First-principles data

PET-OMat-S (machine-learned potential) run on In3GaAsSb3 [Pm] (remark: without LO-TO splitting) finished: highest zone-center phonon frequency = 195 cm⁻¹
PBEsol run on AgAl3As2Te2 [P-4m2], under biaxial strain of +1.6% in the (100) plane, other dimensions fixed (remark: doubtful) finished: static dielectric constant = 11.8
PBEsol run on copper indium aluminum oxide Cu2InAlO4 [C2/m] finished: shear modulus (Hill average) = 54.09 GPa, Young's modulus (Hill average) = 145.2 GPa, Poisson's ratio (Hill average) = 0.343, longitudinal speed of sound in a polycrystal = 6.210 km/s, transverse speed of sound in a polycrystal = 3.039 km/s
r2SCAN run on HfNbCN [P-6m2] finished: density of states within about 0.2 eV of the Fermi level = 0.153 states/eV per atom
GAM run on δ-Al3Ni2 [P-3m1], +2.25% shear, axes [0001] and [11-20] finished: density of states within about 0.2 eV of the Fermi level = 0.295 states/eV per atom, energy relative to the unstrained cell = 1.928 meV/atom, shear stress = 2.034 GPa
HSE03 run on MgScTiCSn [Pmmm], uniaxial [010] strain of +2.25% finished: volume = 17.0 Å³ per atom
PBEsol run on Ga3AlSb2As2 [Pm] (remark: doubtful: the gap is so narrow that the bands may be crossed or inverted) finished: theoretical band gap = 0.08 eV
PBEsol run on beryllium cadmium zinc telluride Be3CdZn3Te7 [R3m] finished: long-wavelength refractive index (mean over directions) = 2.893
PBEsol run on Co2HfSi2 [I4/mmm] finished: density of states within about 0.2 eV of the Fermi level = 0.503 states/eV per atom
r²SCAN+D3(BJ) run on 3R-WS2 finished: lattice constant a = 3.171 Å, lattice constant c = 18.56 Å, density = 7.645 g/cm³, mean distance to the nearest neighbour = 2.405 Å, shortest distance from W to its first shell of neighbours = 2.405 Å, longest distance from W to its first shell of neighbours = 2.405 Å [experiment: a = 3.16, c = 18.45 Å (3R), density = 7.73 g/cm³ (3R)]
r2SCAN run on Ta2Si3C5 [P3m1] finished: density of states within about 0.2 eV of the Fermi level = 0.281 states/eV per atom
PBEsol run on BaSrCa2Bi2O [I4mm] finished: hole mass (harmonic mean over directions) = 0.161 m_e, shear modulus (Hill average) = 26.54 GPa, Young's modulus (Hill average) = 65.40 GPa, elastic constant C11 = 82.17 GPa, elastic constant C12 = 31.51 GPa